Computed values

Calculations on aluminum oxide (001) (space group C2/m) with r2SCAN yield a specific surface energy of 0.5 J/m^2. In the lab, Al2O3 (phase not stated) shows a mean surface energy of 0.905 J/m² (face).